Relaxed structures from a DFT study of P at the coincidence interface of Rh(111) with bcc Ta(110)

They can include metastable forms and reference structures, such as a clean host or a free molecule. Learned potentials proposed many of the starting structures, and made any amorphous part.

A periodic cell (PRh83Ta40), relaxed in r2SCAN with the first 22 atoms held:
124
Lattice="-4.0309 6.9817 0 -6.7181 -6.9817 0 -1.6862 0.5122 24.852" pbc="T T T"
Ta -6.962 -2.056 20.617
Ta -7.423 0.761 20.642
Ta -2.049 0.761 20.642
Ta -5.618 4.926 20.617
Ta -9.33 -3.496 20.652
Ta -9.821 -0.754 20.651
Ta -4.446 -0.754 20.651
Ta -10.343 2.073 20.652
Ta -4.969 2.073 20.652
Ta -7.986 3.486 20.652
Rh -5.959 -2.443 22.842
Rh -4.616 4.539 22.842
Rh -7.479 -4.71 22.873
Rh -8.701 -2.368 22.888
Rh -7.414 -0.171 22.936
Rh -8.74 2.199 22.877
Rh -3.366 2.199 22.877
Rh -6.136 2.272 22.873
Rh -7.358 4.614 22.888
Rh -6.07 6.811 22.936
Rh -10.134 -0.016 22.974
Rh -4.759 -0.016 22.974
Rh -7.067 -6.076 0.294
Rh -8.382 -3.749 0.297
Rh -5.704 -3.722 0.272
Rh -9.744 -1.42 0.297
Rh -7.085 -1.387 0.315
Rh -4.369 -1.419 0.296
Rh -1.714 -1.388 0.312
Rh -5.723 0.906 0.294
Rh -8.424 0.953 0.32
Rh -3.05 0.954 0.319
Rh -7.038 3.232 0.295
Rh -4.362 3.26 0.27
Rh -7.054 -4.526 2.48
Rh -8.407 -2.203 2.488
Rh -5.722 -2.2 2.486
Rh -3.033 -2.202 2.486
Rh -9.752 0.125 2.485
Rh -7.068 0.133 2.491
Rh -4.382 0.125 2.484
Rh -1.695 0.131 2.483
Rh -8.403 2.466 2.484
Rh -5.712 2.457 2.48
Rh -3.031 2.464 2.489
Rh -4.378 4.781 2.484
Rh -5.712 -5.318 4.672
Rh -7.06 -2.998 4.679
Rh -4.374 -2.994 4.679
Rh -8.403 -0.665 4.684
Rh -5.717 -0.665 4.677
Rh -3.031 -0.667 4.679
Rh -7.06 1.665 4.678
Rh -4.377 1.665 4.674
Rh -1.689 1.659 4.66
Rh -5.725 3.986 4.679
Rh -3.038 3.988 4.681
Rh -4.377 6.314 4.669
Rh -7.07 -6.107 6.841
Rh -8.42 -3.804 6.843
Rh -5.72 -3.797 6.871
Rh -9.749 -1.451 6.857
Rh -7.055 -1.463 6.859
Rh -4.369 -1.455 6.872
Rh -8.398 0.871 6.875
Rh -5.714 0.875 6.863
Rh -3.03 0.864 6.868
Rh -7.07 3.196 6.884
Rh -4.381 3.188 6.876
Rh -5.711 5.523 6.873
Rh -7.096 -4.559 9.039
Rh -8.41 -2.278 9.032
Rh -5.681 -2.287 9.031
Rh -4.369 4.707 9.032
Rh -3.029 -2.237 9.098
Rh -9.758 0.115 9.068
Rh -7.037 0.061 9.072
Rh -4.39 0.089 9.06
Rh -1.657 0.069 9.051
Rh -8.419 2.406 9.105
Rh -5.753 2.426 9.079
Rh -3.067 2.378 9.083
P -8.49 -0.816 10.804
Rh -3.009 -0.616 11.239
Rh -7.061 -2.965 11.261
Rh -5.607 -0.856 11.311
Rh -10.895 -0.803 11.324
Rh -1.716 1.573 11.322
Rh -5.666 4.033 11.328
Rh -4.202 -3.195 11.427
Rh -4.618 1.584 11.361
Rh -9.911 1.681 11.378
Rh -2.964 3.822 11.388
Rh -7.303 1.166 11.516
Ta -8.361 -1.173 13.297
Ta -7.848 -3.962 13.523
Ta -6.434 2.899 13.537
Ta -5.443 -2.622 13.559
Ta -2.958 -1.361 13.574
Ta -11.337 0.222 13.555
Ta -5.898 0.171 13.615
Ta -3.431 1.493 13.55
Ta -4.077 4.353 13.58
Ta -8.872 1.59 13.654
Ta -6.347 -4.756 15.939
Ta -9.307 -3.375 15.92
Ta -6.911 -1.968 15.878
Ta -9.824 -0.574 15.874
Ta -4.448 -0.604 15.936
Ta -7.4 0.815 15.949
Ta -2.032 0.808 15.932
Ta -4.962 2.194 15.93
Ta -7.949 3.598 15.942
Ta -5.522 4.991 15.927
Ta -7.815 -4.127 18.275
Ta -5.427 -2.735 18.26
Ta -8.372 -1.327 18.262
Ta -2.993 -1.349 18.277
Ta -11.309 0.063 18.279
Ta -5.937 0.05 18.289
Ta -3.516 1.45 18.282
Ta -8.894 1.464 18.282
Ta -6.46 2.842 18.292
Ta -4.073 4.251 18.254

A periodic cell (PRh83Ta40), relaxed in r2SCAN with the first 22 atoms held:
124
Lattice="-4.0309 6.9817 0 -6.7181 -6.9817 0 -1.6862 0.5122 24.852" pbc="T T T"
Ta -6.962 -2.056 20.617
Ta -7.423 0.761 20.642
Ta -2.049 0.761 20.642
Ta -5.618 4.926 20.617
Ta -9.33 -3.496 20.652
Ta -9.821 -0.754 20.651
Ta -4.446 -0.754 20.651
Ta -10.343 2.073 20.652
Ta -4.969 2.073 20.652
Ta -7.986 3.486 20.652
Rh -5.959 -2.443 22.842
Rh -4.616 4.539 22.842
Rh -7.479 -4.71 22.873
Rh -8.701 -2.368 22.888
Rh -7.414 -0.171 22.936
Rh -8.74 2.199 22.877
Rh -3.366 2.199 22.877
Rh -6.136 2.272 22.873
Rh -7.358 4.614 22.888
Rh -6.07 6.811 22.936
Rh -10.134 -0.016 22.974
Rh -4.759 -0.016 22.974
Rh -7.078 -6.02 0.297
Rh -8.391 -3.691 0.295
Rh -5.715 -3.666 0.271
Rh -9.752 -1.36 0.302
Rh -4.379 -1.359 0.302
Rh -7.096 -1.33 0.313
Rh -1.723 -1.33 0.313
Rh -8.436 1.012 0.311
Rh -5.735 0.964 0.297
Rh -3.062 1.01 0.314
Rh -7.048 3.292 0.295
Rh -4.371 3.316 0.269
Rh -7.074 -4.427 2.477
Rh -8.424 -2.104 2.487
Rh -5.738 -2.101 2.488
Rh -3.05 -2.104 2.486
Rh -9.772 0.225 2.485
Rh -7.086 0.229 2.486
Rh -4.398 0.225 2.489
Rh -1.711 0.229 2.487
Rh -8.421 2.565 2.482
Rh -5.73 2.554 2.482
Rh -3.046 2.565 2.479
Rh -4.394 4.88 2.486
Rh -5.745 -5.183 4.665
Rh -7.088 -2.862 4.679
Rh -4.4 -2.859 4.683
Rh -8.429 -0.532 4.673
Rh -5.744 -0.531 4.685
Rh -3.055 -0.532 4.676
Rh -7.084 1.803 4.667
Rh -4.402 1.797 4.661
Rh -1.711 1.799 4.672
Rh -5.746 4.124 4.677
Rh -3.057 4.122 4.68
Rh -4.4 6.45 4.679
Rh -8.423 1.047 6.84
Rh -3.079 1.048 6.848
Rh -7.096 -5.942 6.856
Rh -8.45 -3.62 6.874
Rh -5.752 -3.631 6.872
Rh -9.776 -1.287 6.862
Rh -7.089 -1.295 6.868
Rh -4.4 -1.285 6.875
Rh -5.754 1.047 6.868
Rh -7.095 3.371 6.879
Rh -4.415 3.355 6.859
Rh -5.745 5.691 6.868
Rh -9.773 0.311 9.041
Rh -7.09 0.263 9.043
Rh -7.131 -4.347 9.059
Rh -5.74 -2.083 9.057
Rh -8.42 -2.048 9.055
Rh -3.072 -2.033 9.06
Rh -4.434 0.31 9.056
Rh -1.741 0.282 9.062
Rh -8.449 2.61 9.085
Rh -5.786 2.633 9.079
Rh -3.1 2.613 9.074
Rh -4.396 4.915 9.078
P -11.077 -0.454 10.779
Rh -5.749 -0.549 11.198
Rh -9.711 -2.805 11.343
Rh -4.28 -2.845 11.345
Rh -8.5 -0.42 11.332
Rh -3.143 -0.379 11.3
Rh -7.191 1.766 11.303
Rh -1.826 1.802 11.281
Rh -7.105 -2.783 11.38
Rh -9.915 1.857 11.396
Rh -4.543 1.949 11.426
Rh -5.65 4.468 11.484
Ta -11.285 -0.175 13.24
Ta -7.738 -4.356 13.546
Ta -6.471 2.744 13.548
Ta -5.456 -2.822 13.563
Ta -8.346 -1.574 13.574
Ta -3.002 -1.516 13.596
Ta -5.981 0.014 13.565
Ta -8.844 1.291 13.587
Ta -3.445 1.267 13.586
Ta -4.061 4.034 13.627
Ta -6.318 -4.96 15.935
Ta -9.282 -3.58 15.925
Ta -6.885 -2.172 15.938
Ta -9.852 -0.781 15.874
Ta -4.474 -0.753 15.927
Ta -7.425 0.631 15.934
Ta -1.998 0.604 15.874
Ta -7.975 3.436 15.92
Ta -5.542 4.8 15.941
Ta -4.988 2.029 15.958
Ta -7.809 -4.237 18.277
Ta -5.426 -2.813 18.267
Ta -8.378 -1.435 18.266
Ta -3 -1.424 18.272
Ta -11.311 -0.044 18.274
Ta -5.94 -0.026 18.293
Ta -8.903 1.367 18.274
Ta -3.516 1.37 18.279
Ta -6.476 2.755 18.291
Ta -4.079 4.153 18.263

A periodic cell (PRh83Ta40), relaxed in r2SCAN with the first 22 atoms held:
124
Lattice="-4.0309 6.9817 0 -6.7181 -6.9817 0 -1.6862 0.5122 24.852" pbc="T T T"
Ta -6.962 -2.056 20.617
Ta -7.423 0.761 20.642
Ta -2.049 0.761 20.642
Ta -5.618 4.926 20.617
Ta -9.33 -3.496 20.652
Ta -9.821 -0.754 20.651
Ta -4.446 -0.754 20.651
Ta -10.343 2.073 20.652
Ta -4.969 2.073 20.652
Ta -7.986 3.486 20.652
Rh -5.959 -2.443 22.842
Rh -4.616 4.539 22.842
Rh -7.479 -4.71 22.873
Rh -8.701 -2.368 22.888
Rh -7.414 -0.171 22.936
Rh -8.74 2.199 22.877
Rh -3.366 2.199 22.877
Rh -6.136 2.272 22.873
Rh -7.358 4.614 22.888
Rh -6.07 6.811 22.936
Rh -10.134 -0.016 22.974
Rh -4.759 -0.016 22.974
Rh -7.007 -6.056 0.294
Rh -8.322 -3.726 0.294
Rh -5.648 -3.699 0.266
Rh -9.69 -1.399 0.298
Rh -7.033 -1.365 0.317
Rh -4.316 -1.399 0.298
Rh -1.658 -1.365 0.317
Rh -5.664 0.924 0.295
Rh -8.364 0.974 0.319
Rh -2.988 0.974 0.322
Rh -6.979 3.255 0.293
Rh -4.304 3.282 0.267
Rh -6.96 -4.488 2.478
Rh -8.313 -2.165 2.487
Rh -5.629 -2.164 2.489
Rh -2.936 -2.166 2.483
Rh -9.658 0.165 2.487
Rh -6.974 0.17 2.487
Rh -4.284 0.164 2.488
Rh -1.598 0.17 2.488
Rh -8.307 2.502 2.482
Rh -5.615 2.492 2.478
Rh -2.933 2.503 2.486
Rh -4.283 4.819 2.483
Rh -5.586 -5.267 4.675
Rh -6.934 -2.937 4.679
Rh -4.25 -2.94 4.66
Rh -8.279 -0.614 4.683
Rh -5.592 -0.613 4.68
Rh -2.9 -0.616 4.679
Rh -6.932 1.713 4.672
Rh -4.244 1.714 4.678
Rh -1.556 1.716 4.674
Rh -5.587 4.039 4.673
Rh -2.904 4.042 4.676
Rh -4.245 6.367 4.677
Rh -6.913 3.267 6.846
Rh -6.888 -6.04 6.86
Rh -8.24 -3.707 6.856
Rh -5.552 -3.721 6.867
Rh -9.588 -1.394 6.884
Rh -6.898 -1.399 6.883
Rh -4.219 -1.408 6.857
Rh -8.23 0.937 6.876
Rh -5.549 0.938 6.856
Rh -2.858 0.933 6.86
Rh -4.211 3.259 6.864
Rh -5.555 5.577 6.867
Rh -6.884 -4.471 9.042
Rh -6.834 0.133 9.032
Rh -1.429 0.124 9.017
Rh -8.229 -2.153 9.1
Rh -5.525 -2.182 9.089
Rh -4.152 0.136 9.064
Rh -9.53 0.165 9.084
Rh -8.2 2.485 9.067
Rh -5.546 2.504 9.065
Rh -2.813 2.473 9.067
Rh -6.878 4.823 9.054
Rh -4.182 4.808 9.075
P -4.236 1.715 10.795
Rh -9.556 1.768 11.229
Rh -8.109 -5.361 11.269
Rh -2.674 -0.585 11.25
Rh -8.072 -0.532 11.305
Rh -4.09 -3 11.38
Rh -6.926 -2.94 11.354
Rh -10.672 -0.755 11.385
Rh -5.315 -0.655 11.393
Rh -6.746 1.653 11.37
Rh -5.534 4.027 11.372
Rh -2.871 3.756 11.471
Ta -3.779 1.412 13.239
Ta -4.891 7.011 13.55
Ta -8.05 -4.198 13.573
Ta -5.599 -2.858 13.556
Ta -8.591 -1.482 13.559
Ta -3.274 -1.366 13.556
Ta -6.237 -0.011 13.599
Ta -9.039 1.293 13.574
Ta -6.719 2.853 13.596
Ta -4.295 4.228 13.628
Ta -6.494 -4.906 15.921
Ta -9.458 -3.474 15.932
Ta -7.024 -2.116 15.926
Ta -10.01 -0.703 15.942
Ta -4.644 -0.691 15.928
Ta -2.245 0.719 15.873
Ta -5.141 2.1 15.879
Ta -8.124 3.496 15.941
Ta -5.717 4.901 15.934
Ta -7.568 0.698 15.95
Ta -7.892 -4.199 18.271
Ta -5.5 -2.802 18.27
Ta -8.444 -1.396 18.287
Ta -3.079 -1.385 18.276
Ta -11.399 -0.001 18.282
Ta -6.011 0.002 18.281
Ta -8.979 1.393 18.289
Ta -3.604 1.412 18.265
Ta -6.546 2.791 18.274
Ta -4.158 4.197 18.262

A periodic cell (PRh83Ta40), relaxed in r2SCAN with the first 22 atoms held:
124
Lattice="-4.0309 6.9817 0 -6.7181 -6.9817 0 -1.6862 0.5122 24.852" pbc="T T T"
Ta -6.962 -2.056 20.617
Ta -7.423 0.761 20.642
Ta -2.049 0.761 20.642
Ta -5.618 4.926 20.617
Ta -9.33 -3.496 20.652
Ta -9.821 -0.754 20.651
Ta -4.446 -0.754 20.651
Ta -10.343 2.073 20.652
Ta -4.969 2.073 20.652
Ta -7.986 3.486 20.652
Rh -5.959 -2.443 22.842
Rh -4.616 4.539 22.842
Rh -7.479 -4.71 22.873
Rh -8.701 -2.368 22.888
Rh -7.414 -0.171 22.936
Rh -8.74 2.199 22.877
Rh -3.366 2.199 22.877
Rh -6.136 2.272 22.873
Rh -7.358 4.614 22.888
Rh -6.07 6.811 22.936
Rh -10.134 -0.016 22.974
Rh -4.759 -0.016 22.974
Rh -7.052 -6.046 0.297
Rh -8.368 -3.718 0.297
Rh -5.693 -3.691 0.27
Rh -9.732 -1.39 0.3
Rh -7.075 -1.357 0.314
Rh -4.357 -1.389 0.298
Rh -1.699 -1.357 0.314
Rh -5.711 0.934 0.295
Rh -8.411 0.984 0.317
Rh -3.037 0.982 0.318
Rh -7.024 3.264 0.298
Rh -4.348 3.288 0.271
Rh -7.033 -4.473 2.481
Rh -8.387 -2.15 2.487
Rh -3.011 -2.152 2.49
Rh -5.7 -2.147 2.486
Rh -9.733 0.179 2.487
Rh -7.047 0.184 2.488
Rh -4.359 0.178 2.487
Rh -1.672 0.185 2.489
Rh -8.381 2.517 2.485
Rh -5.69 2.507 2.485
Rh -3.007 2.517 2.484
Rh -4.357 4.834 2.485
Rh -5.687 -5.244 4.673
Rh -7.04 -2.92 4.679
Rh -4.348 -2.919 4.678
Rh -8.377 -0.593 4.681
Rh -5.693 -0.593 4.678
Rh -2.998 -0.595 4.677
Rh -7.032 1.736 4.681
Rh -4.34 1.73 4.675
Rh -1.653 1.736 4.675
Rh -5.693 4.057 4.678
Rh -3.005 4.06 4.678
Rh -4.343 6.389 4.679
Rh -7.013 -6.015 6.866
Rh -8.382 -3.695 6.87
Rh -5.681 -3.694 6.853
Rh -9.71 -1.372 6.878
Rh -7.022 -1.373 6.875
Rh -4.33 -1.358 6.87
Rh -8.365 0.961 6.874
Rh -5.677 0.964 6.869
Rh -2.984 0.956 6.867
Rh -7.043 3.294 6.882
Rh -4.349 3.276 6.852
Rh -5.676 5.603 6.862
Rh -5.648 -2.162 9.041
Rh -1.584 0.153 9.042
Rh -4.33 4.78 9.035
Rh -7.041 -4.439 9.055
Rh -8.376 -2.125 9.087
Rh -2.985 -2.111 9.08
Rh -9.69 0.177 9.073
Rh -6.978 0.167 9.053
Rh -4.324 0.196 9.068
Rh -8.402 2.504 9.082
Rh -5.726 2.534 9.052
Rh -3.019 2.488 9.08
P -1.638 1.744 10.959
Rh -6.962 -2.792 11.332
Rh -10.849 -0.828 11.285
Rh -5.519 -0.669 11.258
Rh -8.296 -0.511 11.281
Rh -2.818 -0.235 11.336
Rh -7.143 1.699 11.302
Rh -5.71 4.111 11.31
Rh -9.509 -3.203 11.423
Rh -4.273 -2.96 11.355
Rh -10.036 1.72 11.408
Rh -4.566 1.771 11.387
Ta -7.85 -4.211 13.522
Ta -3.078 -1.444 13.536
Ta -11.424 0.017 13.542
Ta -6.049 0.054 13.543
Ta -6.538 2.816 13.545
Ta -5.506 -2.792 13.572
Ta -8.446 -1.486 13.56
Ta -8.892 1.336 13.584
Ta -3.526 1.378 13.598
Ta -4.17 4.193 13.557
Ta -6.383 -4.894 15.925
Ta -9.348 -3.495 15.904
Ta -6.93 -2.104 15.929
Ta -9.895 -0.704 15.919
Ta -4.522 -0.689 15.913
Ta -7.463 0.696 15.93
Ta -2.085 0.689 15.924
Ta -5.042 2.097 15.939
Ta -8.021 3.497 15.923
Ta -5.596 4.882 15.916
Ta -7.836 -4.195 18.276
Ta -5.449 -2.788 18.26
Ta -8.398 -1.399 18.271
Ta -3.025 -1.392 18.27
Ta -11.338 -0.001 18.282
Ta -5.965 0.003 18.286
Ta -8.922 1.404 18.276
Ta -3.546 1.408 18.277
Ta -6.495 2.793 18.279
Ta -4.104 4.194 18.255

A periodic cell (PRh83Ta40), relaxed in r2SCAN with the first 22 atoms held:
124
Lattice="-4.0309 6.9817 0 -6.7181 -6.9817 0 -1.6862 0.5122 24.852" pbc="T T T"
Ta -6.962 -2.056 20.617
Ta -7.423 0.761 20.642
Ta -2.049 0.761 20.642
Ta -5.618 4.926 20.617
Ta -9.33 -3.496 20.652
Ta -9.821 -0.754 20.651
Ta -4.446 -0.754 20.651
Ta -10.343 2.073 20.652
Ta -4.969 2.073 20.652
Ta -7.986 3.486 20.652
Rh -5.959 -2.443 22.842
Rh -4.616 4.539 22.842
Rh -7.479 -4.71 22.873
Rh -8.701 -2.368 22.888
Rh -7.414 -0.171 22.936
Rh -8.74 2.199 22.877
Rh -3.366 2.199 22.877
Rh -6.136 2.272 22.873
Rh -7.358 4.614 22.888
Rh -6.07 6.811 22.936
Rh -10.134 -0.016 22.974
Rh -4.759 -0.016 22.974
Rh -7.096 -6.053 0.296
Rh -8.409 -3.726 0.298
Rh -5.731 -3.7 0.272
Rh -9.768 -1.395 0.299
Rh -7.112 -1.366 0.313
Rh -4.393 -1.396 0.299
Rh -1.736 -1.365 0.313
Rh -5.752 0.927 0.296
Rh -8.454 0.975 0.316
Rh -3.08 0.975 0.316
Rh -7.064 3.255 0.296
Rh -4.388 3.281 0.27
Rh -7.102 -4.488 2.482
Rh -8.45 -2.164 2.487
Rh -5.765 -2.163 2.488
Rh -3.078 -2.163 2.487
Rh -9.799 0.164 2.484
Rh -7.112 0.17 2.487
Rh -4.424 0.165 2.484
Rh -1.739 0.17 2.491
Rh -8.448 2.504 2.483
Rh -5.757 2.494 2.481
Rh -3.075 2.505 2.484
Rh -4.423 4.821 2.487
Rh -5.781 -5.267 4.67
Rh -7.126 -2.941 4.68
Rh -4.438 -2.947 4.682
Rh -8.462 -0.612 4.678
Rh -5.778 -0.614 4.674
Rh -3.092 -0.613 4.679
Rh -7.122 1.714 4.675
Rh -4.44 1.717 4.673
Rh -1.755 1.722 4.681
Rh -5.783 4.036 4.677
Rh -3.095 4.043 4.679
Rh -4.437 6.371 4.672
Rh -7.154 -6.048 6.85
Rh -8.494 -3.711 6.874
Rh -5.802 -3.733 6.866
Rh -9.824 -1.382 6.86
Rh -7.131 -1.392 6.87
Rh -4.443 -1.391 6.861
Rh -8.493 0.936 6.867
Rh -5.805 0.933 6.872
Rh -3.12 0.933 6.87
Rh -7.146 3.259 6.873
Rh -4.451 3.253 6.873
Rh -5.788 5.581 6.863
Rh -5.766 -2.212 9.032
Rh -1.793 0.13 9.039
Rh -9.902 0.187 9.044
Rh -4.419 4.781 9.034
Rh -7.189 -4.49 9.054
Rh -3.101 -2.16 9.058
Rh -8.488 -2.132 9.07
Rh -7.173 0.16 9.067
Rh -4.519 0.156 9.063
Rh -8.497 2.469 9.091
Rh -5.819 2.499 9.063
Rh -3.145 2.467 9.097
P -7.141 -2.956 10.996
Rh -4.529 6.298 11.238
Rh -6.052 -0.909 11.322
Rh -3.232 -0.581 11.25
Rh -8.671 -0.377 11.299
Rh -1.875 1.554 11.324
Rh -7.161 1.651 11.32
Rh -5.728 4.064 11.305
Rh -6.014 -5.018 11.443
Rh -9.51 -3.011 11.384
Rh -4.266 -3.002 11.356
Rh -4.575 1.695 11.385
Ta -7.743 -4.085 13.522
Ta -8.225 -1.338 13.547
Ta -6.351 2.851 13.546
Ta -4.013 4.321 13.546
Ta -5.359 -2.699 13.564
Ta -2.846 -1.376 13.552
Ta -5.795 0.117 13.566
Ta -11.184 0.168 13.554
Ta -8.727 1.468 13.587
Ta -3.363 1.462 13.579
Ta -6.273 -4.823 15.92
Ta -9.241 -3.425 15.906
Ta -6.818 -2.035 15.92
Ta -4.38 -0.656 15.919
Ta -9.766 -0.634 15.919
Ta -7.343 0.752 15.929
Ta -1.97 0.758 15.931
Ta -4.911 2.143 15.938
Ta -7.893 3.545 15.924
Ta -5.47 4.938 15.922
Ta -7.784 -4.161 18.274
Ta -5.394 -2.765 18.26
Ta -8.343 -1.364 18.269
Ta -2.966 -1.368 18.27
Ta -11.283 0.033 18.286
Ta -5.907 0.026 18.286
Ta -8.867 1.432 18.275
Ta -3.488 1.432 18.278
Ta -6.437 2.812 18.28
Ta -4.049 4.222 18.256

A periodic cell (PRh83Ta40), relaxed in r2SCAN with the first 22 atoms held:
124
Lattice="-4.0309 6.9817 0 -6.7181 -6.9817 0 -1.6862 0.5122 24.852" pbc="T T T"
Ta -6.962 -2.056 20.617
Ta -7.423 0.761 20.642
Ta -2.049 0.761 20.642
Ta -5.618 4.926 20.617
Ta -9.33 -3.496 20.652
Ta -9.821 -0.754 20.651
Ta -4.446 -0.754 20.651
Ta -10.343 2.073 20.652
Ta -4.969 2.073 20.652
Ta -7.986 3.486 20.652
Rh -5.959 -2.443 22.842
Rh -4.616 4.539 22.842
Rh -7.479 -4.71 22.873
Rh -8.701 -2.368 22.888
Rh -7.414 -0.171 22.936
Rh -8.74 2.199 22.877
Rh -3.366 2.199 22.877
Rh -6.136 2.272 22.873
Rh -7.358 4.614 22.888
Rh -6.07 6.811 22.936
Rh -10.134 -0.016 22.974
Rh -4.759 -0.016 22.974
Rh -7.06 -6.032 0.297
Rh -8.373 -3.702 0.297
Rh -5.698 -3.676 0.27
Rh -9.737 -1.373 0.302
Rh -4.363 -1.373 0.3
Rh -7.081 -1.341 0.313
Rh -1.707 -1.341 0.315
Rh -5.717 0.95 0.294
Rh -8.419 1.001 0.313
Rh -3.043 0.998 0.317
Rh -7.03 3.279 0.296
Rh -4.354 3.304 0.271
Rh -7.043 -4.446 2.482
Rh -8.394 -2.124 2.49
Rh -5.71 -2.122 2.486
Rh -3.02 -2.123 2.489
Rh -9.742 0.206 2.487
Rh -7.056 0.211 2.486
Rh -4.37 0.204 2.486
Rh -1.682 0.211 2.491
Rh -8.39 2.543 2.483
Rh -5.7 2.535 2.481
Rh -3.015 2.544 2.484
Rh -4.365 4.86 2.486
Rh -5.7 -5.209 4.674
Rh -7.048 -2.883 4.684
Rh -4.362 -2.887 4.679
Rh -8.394 -0.557 4.677
Rh -5.704 -0.556 4.675
Rh -3.013 -0.559 4.677
Rh -7.045 1.771 4.677
Rh -4.353 1.769 4.67
Rh -1.664 1.775 4.678
Rh -5.704 4.093 4.677
Rh -3.014 4.097 4.681
Rh -4.359 6.425 4.679
Rh -7.035 -5.973 6.877
Rh -5.706 -3.656 6.875
Rh -8.394 -3.641 6.879
Rh -9.728 -1.321 6.876
Rh -7.042 -1.326 6.87
Rh -4.367 -1.314 6.864
Rh -8.378 1.005 6.871
Rh -5.69 1.014 6.861
Rh -2.999 1.007 6.864
Rh -7.056 3.338 6.871
Rh -4.357 3.324 6.855
Rh -5.707 5.661 6.853
Rh -3.036 -2.045 9.048
Rh -6.977 0.227 9.033
Rh -5.736 2.589 9.05
Rh -4.411 4.872 9.002
Rh -7.055 -4.405 9.063
Rh -8.414 -2.069 9.119
Rh -5.699 -2.111 9.06
Rh -1.614 0.21 9.051
Rh -9.712 0.264 9.081
Rh -4.328 0.277 9.056
Rh -8.401 2.563 9.087
Rh -3.032 2.582 9.077
P -9.51 -3.077 11.102
Rh -5.552 -0.563 11.23
Rh -4.318 -2.895 11.321
Rh -10.677 -0.926 11.301
Rh -8.206 -0.38 11.299
Rh -2.914 -0.447 11.28
Rh -7.044 1.79 11.3
Rh -1.697 1.754 11.311
Rh -5.79 4.169 11.334
Rh -7.114 -2.804 11.384
Rh -9.835 1.797 11.376
Rh -4.384 1.988 11.378
Ta -8.458 -1.534 13.531
Ta -11.417 -0.044 13.504
Ta -4.137 4.106 13.482
Ta -7.789 -4.28 13.59
Ta -5.479 -2.82 13.567
Ta -3.044 -1.523 13.551
Ta -6.078 -0.021 13.558
Ta -8.89 1.304 13.591
Ta -3.503 1.276 13.582
Ta -6.484 2.734 13.575
Ta -9.355 -3.541 15.892
Ta -6.936 -2.152 15.918
Ta -9.893 -0.75 15.898
Ta -4.517 -0.744 15.919
Ta -7.457 0.649 15.935
Ta -2.065 0.644 15.917
Ta -5.018 2.04 15.943
Ta -8.004 3.453 15.925
Ta -5.573 4.821 15.911
Ta -6.362 -4.945 15.958
Ta -7.835 -4.218 18.275
Ta -5.445 -2.808 18.263
Ta -8.4 -1.422 18.266
Ta -3.018 -1.417 18.27
Ta -11.335 -0.03 18.282
Ta -5.963 -0.026 18.287
Ta -8.919 1.38 18.282
Ta -3.542 1.378 18.273
Ta -6.489 2.768 18.279
Ta -4.098 4.166 18.251
